Computed values

* LaCuTe (space group P4/nmm): r2SCAN+SOC density of electronic states g(E) within roughly 0.2 eV on either side of the Fermi level 0.141 states/eV per atom